First-principles data

Calculations on a (11-20)-oriented hexagonal Bi2 Sn1 Zr6 surface (P-62m) (terminated by Zr over 2 Zr and, on the other side, terminated by 2 Zr over SnBi2) with DFT-r2SCAN yield a mean surface excess energy per unit area of 1.43 J/m² and a half the trace of the mean surface stress tensor (tensile positive) of 0.8 N/m.

With r2SCAN with HSE06 band edges, we obtain for a native S interstitial (S_i) in orthorhombic Cd1 S2 Zn1 (Pmc2_1) a N_unpaired (q = +1) of 1 and a N_unpaired (q = 0) of 0.00.